Computed values

rev-vdW-DF2 on r2SCAN+rVV10 geometries gives Al adatom on free-standing 1L 1H-MoSe2 with one V_Mo point defect (remark: the same calculation in r2SCAN+rVV10 missed its lab check) an adsorption energy at the most stable site, relative to the isolated atom (positive = bound) of 6.41 eV and an energy at the global minimum site vs. adatom on the pristine sheet of -5.14 eV. CCSD(T)//ωB97X-D3(BJ) gives the gas-phase dissociative ionization e⁻ + GaMeF → GaF + CH3⁺ + 2 e⁻ (remark: not checked against measurements) a 0 K thermochemical limit for the reaction of 10.49 eV.